{"formula": "α-cristobalite SiO2(101) with 4.9 single silanols per nm²", "case": "band of the O-H stretch of weakly hydrogen-bonded OH bonded to Si (2 modes per cell) at the reacting site before the step O-Ru(C5H5)* + HCOOH → O-Ru(O2CH)* + CpH (earlier: RuCp2 binds at O-H and loses Cp as CpH), 1.6 nm² cell", "xc": "DFT-PBEsol", "remark": "such values missed their lab check in r2SCAN+rVV10", "mean harmonic wavenumber weighted by IR intensity [cm-1]": 3482}